DFT results

Formula, Symmetry, System, Method, Remark, Result
orthorhombic Ti4ZnN2, Cmcm, "V_Ti⁰ (14-fold site), 42-atom supercell", LDA, -, density of states within about 0.4 eV of the Fermi energy 0.547 states/eV per atom
tetragonal Sc2ZnGa, P4/mmm, "Li_Ga, 1/8 substitution", PBEsol, -, density of states within about 0.4 eV of the Fermi energy 0.712 states/eV per atom
tetragonal La2ZrPd9, P4/mmm, "Pd_i⁰, 24-atom supercell", SG4, -, density of states within about 0.4 eV of the Fermi energy 0.241 states/eV per atom
Ba2CaAu, P4mm, "La substituting for Ba (9-fold site), 1 in 16", PBEsol, -, density of states within about 0.4 eV of the Fermi energy 1.024 states/eV per atom
AgAl6, R-3m, "Li substituting for Ag, 1 in 4", LDA, -, density of states within about 0.4 eV of the Fermi energy 0.346 states/eV per atom
orthorhombic GeSi4C, Imm2, "C_Si⁰ (next to 1 C), 30-atom supercell", r²SCAN, -, density of states within about 0.4 eV of the Fermi energy 0.024 states/eV per atom
rhombohedral CrTi2ZrN4, R3m, -, HSE06, -, density of states within about 0.4 eV of the Fermi energy 0.236 states/eV per atom; spin polarization ratio near the Fermi energy -16.86 %; largest local spin magnetic moment μ_spin 2.408 Bohr magnetons
cubic TaNbWMo, F-43m, "V_Mo⁰, 32-atom supercell", OFR2, -, density of states within about 0.4 eV of the Fermi energy 0.789 states/eV per atom
rhombohedral Mg9LaY2, R-3m, "K_La, 1/4 substitution", PBEsol, -, density of states within about 0.4 eV of the Fermi energy 0.883 states/eV per atom
monoclinic Mg5Ga2, C2/c, -, MGGAC, -, density of states within about 0.4 eV of the Fermi energy 0.274 states/eV per atom
tetragonal MoCo3Al2, P4/mmm, -, HSE12s, -, density of states within about 0.4 eV of the Fermi energy 0.191 states/eV per atom
trigonal Mn2Co3Ge, P-3m1, -, HSE06, -, density of states within about 0.4 eV of the Fermi energy 0.304 states/eV per atom; spin polarization ratio near the Fermi energy -23.75 %; largest local spin magnetic moment μ_spin 3.585 Bohr magnetons
NbW2Mo, Fm-3m, "Ta substituting for Nb, 12.5% Ta", PBEsol, -, density of states within about 0.4 eV of the Fermi energy 0.476 states/eV per atom
ZrRu3C, Pm-3m, "Mo substituting for Zr, 1 in 8", LDA, -, density of states within about 0.4 eV of the Fermi energy 0.391 states/eV per atom
tetragonal Ba8LaYO10, P4, -, r²SCAN, -, density of states within about 0.4 eV of the Fermi energy 0.215 states/eV per atom; formation energy referenced to the I4 phases of Ba4LaO5 and Ba4YO5 -0.461 meV/atom
monoclinic Hf3ZrMo4Si4, Pm, -, HSE06, -, density of states within about 0.4 eV of the Fermi energy 0.334 states/eV per atom
cubic Pt7Sn, Fm-3m, "In_Sn, 1/4 substitution", r²SCAN, -, density of states within about 0.4 eV of the Fermi energy 0.964 states/eV per atom
rhombohedral Ru2RhCoAl4, R3m, -, HSE06, -, density of states within about 0.4 eV of the Fermi energy 0.222 states/eV per atom
triclinic Cu4NiSi2S7, P1, -, EV93, -, density of states within about 0.4 eV of the Fermi energy 0.418 states/eV per atom; spin polarization ratio near the Fermi energy -23.67 %; largest local spin magnetic moment μ_spin 0.916 Bohr magnetons
tetragonal Sr2InRh3Sn4, P-4m2, -, PBEsol, -, density of states within about 0.4 eV of the Fermi energy 0.595 states/eV per atom
tetragonal ordered Sr0.25Ca0.75Mg, P4/mmm, "Zr_Ca (site 1 of 3), x_Zr = 8.33%", HSE12s, -, density of states within about 0.4 eV of the Fermi energy 0.711 states/eV per atom
trigonal CoAl5, P-3m1, -, r²SCAN, -, density of states within about 0.4 eV of the Fermi energy 0.435 states/eV per atom; spin polarization ratio near the Fermi energy -21.56 %; largest local spin magnetic moment μ_spin 0.989 Bohr magnetons
V3CrSnTe8, R3m, "neutral Te vacancy (next to 1 Sn and 3 V), 26-atom cell", PBEsol, doubtful: this method may have relaxed the cell to another structure than the given one, density of states within about 0.4 eV of the Fermi energy 0.498 states/eV per atom; spin polarization ratio near the Fermi energy 28.67 %; total magnetic moment per cell 10.91 Bohr magnetons
trigonal MoCrC2, P-3m1, "C_Cr⁰ (site 2 of 2), 32-atom supercell", HISS, -, density of states within about 0.4 eV of the Fermi energy 0.299 states/eV per atom